Simulation summary

compound	space group	system	method	remark	result
In₅Ag₄Au₃	No. 8	-0.75% biaxial strain in the (010) plane	r2SCAN meta-GGA	-	maximum distance from Au to its first-shell neighbors 3.068 angstrom; out-of-plane strain normal to (010) 0.590 %
protactinium(V) oxybromide	No. 12	-	r2SCAN meta-GGA	doubtful	directional harmonic mean hole mass ⟨1/mh*⟩⁻¹ 2.185 m_0